Computed values

| crystal | symmetry | case | functional | remark | result |
|---|---|---|---|---|---|
| YRh2PdGa4 | R-3m | (11-20) surface, 6.3 Å film | HSE06 hybrid DFT | - | calculated energy gap 0.00 eV |
| LaYAl2 | Fm-3m | neutral Y vacancy, 32-atom cell, from the pure elements | r2SCAN meta-GGA | doubtful | ΔEf 2.40 eV |
| Ir2RhAl8 intermetallic | - | film with its surfaces parallel to the (001) planes, about 11 Å thick (on the ordered crystal's own axes) | GGA-PBEsol | - | a-axis lattice constant 3.968 Å; b-axis length 7.212 Å; average nearest-neighbor distance 2.518 Å; height difference Δz between the highest and lowest atoms 9.589 Å |
| rhombohedral YScSe2 (yttrium scandium selenide) | #160 | neutral H at an interstitial site (H_i), 28-atom cell | r2SCAN meta-GGA | - | near-Fermi-level density of states (DOS, window half-width ≈ 0.4 eV) 0.454 states/eV per atom |
| trigonal Ba5Ta4O15 (barium tantalum oxide) | #164 | substitutional Hf on the Ta site (Hf_Ta) (3-fold site), 1 in 4 | optB86b-vdW | doubtful: it includes the strain energy of another functional's geometry | substitution energy E_sub 1.25 eV |
| orthorhombic lanthanum orthoniobate (LaNbO4) | #36 | (110) face, 7.6 Å film | SCAN+rVV10 | - | electron affinity χ 2.05 eV |
| monoclinic Sn2Ge3S2Se3 | #8 | neutral Ge monovacancy (V_Ge) (next to 2 S and 4 Se), 30-atom cell, from the pure elements | r2SCAN meta-GGA | doubtful: it includes the strain energy of another functional's geometry | ΔEf -0.17 eV |
| MgSc2B6 | P6/mmm | (10-10) surface, 4.7 Å film | PET-OMat-S (machine-learned potential) | - | surface energy 2.87 J/m^2 |
| monoclinic Si4Ge3Sn | #5 | substitutional Pb on the Sn site (Pb_Sn), 1 in 6 | vdW-DF3-opt2 | doubtful: it includes the strain energy of another functional's geometry | substitution energy E_sub 0.80 eV |
| Ta2Mn3Si | P63/mmc | (10-10) surface, 12.5 Å film | HISS | - | near-Fermi-level density of states (DOS, window half-width ≈ 0.2 eV) 0.350 states/eV per atom; largest local spin magnetic moment μ_spin 4.156 μB |
| orthorhombic W3VS6Se2 | #44 | - | GFN1-xTB (tight binding) | doubtful: it relaxed to a cell whose proportions differ from the given one's by over 8% | near-Fermi-level density of states (DOS, window half-width ≈ 0.4 eV) 0.485 states/eV per atom |
| tetragonal MoPd9Ag2 intermetallic | #123 | substitutional Mg on the Ag site (Mg_Ag), 1 in 4 | PET-OMAD-S (machine-learned potential) | - | substitution energy E_sub -1.84 eV |
| tetragonal WNi3Zn2 intermetallic | #123 | (110) face, 11.3 Å film | AM05 | - | near-Fermi-level density of states (DOS, window half-width ≈ 0.2 eV) 0.597 states/eV per atom |
| tetragonal Hf8Al intermetallic | #139 | (110) face, 13.2 Å film | GGA-PBEsol | - | surface energy 2.02 J/m^2 |
| ZrTi3Pd12 | P4/mmm | neutral Pd vacancy (site 3 of 5), 32-atom cell | GGA-PBEsol | - | near-Fermi-level density of states (DOS, window half-width ≈ 0.4 eV) 0.823 states/eV per atom |
| tetragonal VW2GeSi5 | #107 | neutral Ge-on-Si antisite defect (Ge_Si) (site 3 of 5), 36-atom cell, from the pure elements | r2SCAN meta-GGA | - | ΔEf 0.81 eV |
| monoclinic SnPtS2Se2 | #12 | - | DFT-LDA | - | direction-averaged hole mass mh (harmonic mean) 0.525 mₑ |
| rhombohedral AuSn2Sb (gold tin antimonide) | #160 | neutral Au monovacancy (V_Au), 28-atom cell, from the pure elements | r2SCAN meta-GGA | doubtful | ΔEf 0.54 eV |
| rhombohedral Au6Zn8Sn intermetallic | #148 | neutral N at an interstitial site (N_i), 30-atom cell | GAM | - | near-Fermi-level density of states (DOS, window half-width ≈ 0.4 eV) 0.268 states/eV per atom |
| orthorhombic MgHgSe2 (magnesium mercury selenide) | #33 | (100) face, 11.1 Å film | r2SCAN meta-GGA | - | calculated energy gap 1.71 eV |
| argyrodite Li6PO5Cl | - | neutral Cl self-interstitial (Cl_i), 52-atom cell, from the pure elements | SevenNet-0 (machine-learned potential) | - | ΔEf 3.93 eV |
| In2PSb | P3m1 | neutral In vacancy (site 5 of 6), 36-atom cell, from the pure elements | PET-OMat-S+D3(BJ) (machine-learned potential) | - | ΔEf 1.12 eV |
| rhombohedral Cd2SnSiO6 | #146 | neutral O monovacancy (V_O) (next to 1 Si), 40-atom cell, from the pure elements | r2SCAN meta-GGA | - | ΔEf 4.22 eV |
| Ir7Pt | Fm-3m | neutral O interstitial, 32-atom cell | r2SCAN meta-GGA | - | maximum change in position of a host atom 0.266 Å |
| orthorhombic Ni3GeSe4 | #38 | - | SOGGA11 | - | calculated energy gap 0.00 eV |
| Mg2Sc2Zr intermetallic | - | film with its surfaces parallel to the (001) planes, about 11 Å thick (on the ordered crystal's own axes), with Li for the outermost Mg | r2SCAN meta-GGA | - | work function 2.74 eV |
| trigonal Ba5Nb4O15 (barium niobium oxide) | #164 | substitutional In on the Nb site (In_Nb) (3-fold site), 1 in 4 | DFT-LDA | doubtful: it includes the strain energy of another functional's geometry | substitution energy E_sub 9.29 eV |
| tetragonal Sr2Pt3Al4Ge (strontium platinum aluminum germanide) | #115 | - | rev-vdW-DF2 | - | near-Fermi-level density of states (DOS, window half-width ≈ 0.4 eV) 0.491 states/eV per atom |
| orthorhombic WReSSe3 | #31 | ultrathin sheet, 1 layer | rVV10 | - | E_form -0.24 eV atom⁻¹ |
| hexagonal LaZrNi8B2 (lanthanum zirconium nickel boride) | #191 | neutral La-on-Ni antisite defect (La_Ni) (6-fold site), 36-atom cell | rMS-RPBEl | - | near-Fermi-level density of states (DOS, window half-width ≈ 0.4 eV) 0.555 states/eV per atom |
| orthorhombic Al4PAsSb2 | #25 | substitutional S on the As site (S_As), 1 in 4 | HSE06 hybrid DFT | - | calculated max. energy gap near EF 1.066 eV; calculated occupied-unoccupied gap 0.000 eV |
| Pt2SSe3 | - | neutral Pt monovacancy (V_Pt) (next to 2 S and 4 Se) in a sheet, 24-atom cell, from the pure elements | TM | doubtful: it includes the strain energy of another functional's geometry | ΔEf 3.31 eV |